Calculated properties

According to r²SCAN, Ru4Pt2NiAl7 (P4mm) (-0.8% uniaxial strain along [110]) has a volume per atom of 13.3 Å³/atom.